DFT results

Q: What does DFT-r2SCAN give for GeSiO₄ [I-4, #82]?
A: The vibrational frequency with the highest IR intensity is 996 cm^-1, the intensity of the strongest IR band is 1982 km/mol, the total intensity of the IR-active modes is 4174 km/mol and the maximum polar LO phonon wavenumber is 1116 cm^-1.

Q: What does DFT-r2SCAN give for CsCN7 [P212121]?
A: The vibrational frequency with the highest IR intensity is 2232 cm^-1, the intensity of the strongest IR band is 512 km/mol, the total intensity of the IR-active modes is 1732 km/mol and the maximum polar LO phonon wavenumber is 2254 cm^-1.